hexagonal GaN, manganese–phosphorus defect pair (Mn$_\text{Ga}$–P$_\text{N}$), charge +2, spin 1, about C3v symmetry, nucleus: Ga with 4 N at 1.92 to 2.04 Å, 3.25 Å from the atom with the most spin, mean of 6 alike
functional: PBEsol on HSE06 geometries
remark: the isotropic part lacks core polarization
⁶⁹Ga isotropic hyperfine coupling: 19.2 MHz
anisotropic part (A∥ − a$_{iso}$)/2 of the ⁶⁹Ga hyperfine interaction: 1.37 MHz

Ga7AlAs8 (F-43m), Bi on the Al site, chemically ordered alloy
functional: DFT (r2SCAN)
number of singly occupied orbitals in the +2 charge state: 0.0
number of singly occupied orbitals in the +1 charge state: 1
number of singly occupied orbitals in the 0 charge state: 0.0
μ_Bi in the PAW sphere at defect charge state q = +1: 0.00 μB

bulk GaN (P63mc) in which lead occupies 6.25% of the gallium positions (impurity density 2.7×10²¹ cm⁻³), neutral dopants in a periodic supercell, undoped r2SCAN lattice parameters, without SOC
functional: LAK on r²SCAN geometries
remark: not checked against measurements; its carriers are neither clearly free nor bound
doping-induced shift of the lowest level of the split valence band edge (minority spin): -0.373 eV
spectral weight of the lowest sublevel of the split VB edge for minority spin: 9 %
dopant-induced shift ΔE of the second-lowest sublevel of the minority-spin valence-band edge: 0.090 eV
2nd-lowest E$_v$ sublevel spectral weight (minority spin): 84 %

reaction Zr(CH3NCH2)(N(CH3)2)* → Zr(N(CH3)2)* + CH3NCH2* on Al-terminated D023-ZrAl3(110)
functional: rev-vdW-DF2
remark: this method missed its lab check
energy barrier for the surface reaction from the adsorbed initial state: 1.47 eV

Pt (Fm$\bar{3}$m), Mg substituting for Pt at the unstable stacking fault for 1/6[11$\bar{2}$] slip on (111)
functional: PBEsol on r²SCAN geometries
remark: not checked against measurements
segregation energy at the site closest to the fault plane (negative = bound): -0.025 eV
segregation energy at the lowest-energy site near the fault (negative = bound): -0.074 eV

wurtzite AlN, beryllium–zinc defect pair (Be$_\text{Al}$–Zn$_\text{Al}$), charge -1, spin 1/2, about Cs symmetry, nucleus: Al with 4 N at 1.87 to 1.90 Å, 1.9 Å from the atom with the most spin, mean of 2 alike
functional: r²SCAN on HSE06 geometries
remark: the isotropic part lacks core polarization
isotropic hyperfine parameter a for ²⁷Al: -24.3 MHz
²⁷Al anisotropic hyperfine constant b (A∥ = a + 2b): 0.66 MHz

amorphous form of Ga$_2$O$_3$, O atom (bonded to 3 Ga; 3.44 Å from the defect) at interstitial H (charge -1; as a hydroxyl; nearest metals Ga at 2.4 Å, Ga at 2.4 Å, Ga at 2.9 Å, Ga at 3.3 Å and Ga at 3.4 Å)
functional: DFT (r2SCAN)
remark: such values missed their lab check; a learned potential made the glass; metals trap two of the electrons; includes a lasting rearrangement of the glass
¹⁷O quadrupole coupling C_Q (eQV_zz/h): 5.58 MHz
asymmetry η$_Q$ of the quadrupole coupling tensor: 0.63

LaSi$_2$ (I4$_1$/amd), carbon–vacancy defect pair (C$_\text{i}$–V$_\text{La}$)
functional: r²SCAN + defect scattering theory
remark: not checked against measurements
orientationally averaged specific residual resistivity (dilute limit): 31.6 μΩ cm per at.%
specific residual resistivity along the a axis (dilute limit): 30.9 μΩ cm per at.%
Δρ$_0$,c per at.% in the dilute limit: 33.1 μΩ cm per at.%

reaction Ti(N(CH3)2)3(Cp)* + H* → Ti(N(CH3)2)2(Cp)* + HN(CH3)2* on N/Ti-terminated TiN(100)
functional: rev-vdW-DF2
remark: this method puts whole depositions too far uphill
ΔE$_r$ (each adsorbed species calculated separately): -2.09 eV

reaction CoCp(CO)2* → CoCp(CO)* + CO* on Si-terminated CoSi2(111) precovered with 3.4 (Cp) per nm², supercell area of 1.49 nm²
functional: optB88-vdW//rev-vdW-DF2
remark: the same calculation in rev-vdW-DF2 missed its lab check on clean surfaces' barriers; the barrier may be far too high, as the path may not begin at the reactant's lowest pose; the layer rearranges into a higher form than its reference, and a lower one may exist; the search may have missed a lower arrangement of the layer; it binds differently on the clean surface
ΔE$_{TS}$ relative to the clean surface (gas-phase reference for both): 1.05 eV

single V atom adsorbed on Ta(110)
functional: DFT (PBEsol)
remark: the same calculation in r2SCAN+rVV10 missed its lab check on barriers
surface migration energy by the hopping mechanism, easiest direction: 0.377 eV

2H-MoTe$_2$ (P6$_3$/mmc), erbium-on-molybdenum substitution (Er$_\text{Mo}$)
functional: r²SCAN+rVV10 with HSE06 band edges
remark: a charge may not be stable; this method missed its lab check
lowest stable charge state: -3 e